Computed values

freestanding (1̄11)-oriented monoclinic HfO₂ (P21/c) thin film with a thickness of 6 cation layers, bare, doped with 1 Al for Hf and 1 interstitial H per 44 Å² cell, dopants in the second cation layer
functional: PBEsol on r²SCAN+rVV10 geometries
remark: not checked against measurements
dissolution energy of aluminium from α-alumina and H₂O, with monoclinic HfO₂ as by-product: 0.819 eV per Al
doping-induced change in the vacuum level difference (dopant-side surface minus opposite surface): 0.15 eV

a free-standing (101) film of 6 cation layers cut from tetragonal (P42/nmc) ZrO2, indexed on a 3.6 × 3.6 × 5.2 Å cell, bare, doped with 1 Al for Zr and 1 interstitial H per 45 Å² cell, dopants in the second cation layer
functional: LDA on r²SCAN+rVV10 geometries
remark: not checked against measurements
dissolution energy of aluminium from α-alumina and H₂O, with monoclinic ZrO₂ as by-product: 0.809 eV per Al
doping-induced change in the vacuum level difference (dopant-side surface minus opposite surface): -0.25 eV